DFT results

According to CCSD(T)//ωB97X-D3(BJ), the gas-phase dissociative electron attachment e⁻ + Mg(OH)(OEt) → Mg(OH) + OEt⁻ (remark: not checked against measurements) has a 0 K thermochemical limit for the reaction of 2.50 eV.
At the B2GP-PLYP-D3(BJ)//ωB97X-D3(BJ) level, the gas-phase dissociative ionization e⁻ + ZrCp(NH2)3 → ZrCp(NH2)2 + NH2⁺ + 2 e⁻ (remark: not checked against measurements) shows a 0 K thermochemical limit for the reaction of 15.13 eV.